* gas-phase dissociative ionization e⁻ + BiMe3 → BiMe2 + CH3⁺ + 2 e⁻: CCSD(T)//ωB97X-D3(BJ) (remark: not checked against measurements) thermochemical threshold at 0 K 11.95 eV
* amorphous SiOCN containing 11 atomic percent hydrogen (modeled as Si40O40N18C10H14), reaction Si-N + H2O → Si-OH + H-N of one molecule with one Si-N bond, at one 1.75 Å bond picked for a low product, with the attacked Si bonded to 2 O and 2 N, and the leaving N to 3 Si at angles of 125° and 126° to the bond, before the molecule comes: r²SCAN+rVV10 (remark: the glass is a bond-switching model) attacked-Si Bader charge 3.18 e, Bader charge on the leaving N atom -2.29 e
* activated complex of the gas-phase reaction in which Si2H6 silylates SiCl4 to yield SiH3SiCl3 and SiH3Cl, singlet path: ωB97X-D3(BJ) distance between the Si and Cl atoms of the bond being broken 2.31 Å, Mayer bond index of the breaking Si···Cl bond 0.69, Si–Si distance of the bond being broken 2.51 Å, MBO(Si–Si) for the bond being broken 0.53, Si···Si distance (forming bond) 2.53 Å, Mayer bond order of the forming Si-Si bond 0.56
* tetragonal (P42/nmc) Hf0.5Zr0.5O2 with Ga on 6.25% of the cation sites and compensating vacancies on 1.56% of the O sites, clamped to the polar phase's (001) plane at 0% biaxial strain, in its own lowest orientation, one quasi-random Hf15Zr15Ga2O63 cell: DFT-LDA (remark: the same calculation in r2SCAN+rVV10 missed its lab check; the tetragonal cell is distorted, and is tetragonal only on average) relative energy with respect to the ferroelectric Pca2_1 film 9.9 meV per formula unit
* wurtzite gallium nitride (P6_3mc, No. 186), Si(N) defect, in its lowest form at each charge: DFT (r2SCAN) (remark: not checked against measurements) lowest principal elastic dipole moment at charge 0 (positive sign: defect expands the lattice) 16.2 eV, median of the three elastic dipole tensor eigenvalues for the defect with charge 0 (positive when the crystal tends to expand) 22.7 eV, largest principal value of the elastic dipole tensor in charge state 0 (positive for lattice expansion) 24.7 eV
* anatase-phase TiO2 with 1 Ti replaced by Bi and 1 O replaced by F in a cell of 8 formula units, lowest arrangement found, stress-free, space group Cm, the ideal anatase cell's axes a ≤ b: r²SCAN+rVV10 (remark: this method missed its lab check; functionals give different space groups; the cell is polar, so this may be a frozen ferroelectric's response) ω_soft (E ∥ a) 258 cm-1, soft-mode wavenumber along b 43 cm-1, c-axis soft-mode frequency 110 cm-1, relative weight of the soft mode in the phonon part of the permittivity (E ∥ a) 0.13, soft-mode fraction of the ionic dielectric constant along b 0.55, soft-mode dielectric strength normalised to the sum over all polar phonons (E ∥ c) 0.10
* orthorhombic As2Cu5 (Ibam, No. 72), r2SCAN structure, axes c < a < b: hybrid DFT (HSE06) ballistic conductance per unit area across the (111) plane 0.508 ×10¹⁵ S/m²
* gaseous Se(NH2)(OiPr), name: amido(isopropoxo)selenium: PBE0-D3(BJ)//ωB97X-D3(BJ) (remark: not checked against measurements) ionization energy without geometry relaxation 8.49 eV, EA (adiabatic) 0.38 eV, anion vertical electron detachment energy (VEDE) 2.17 eV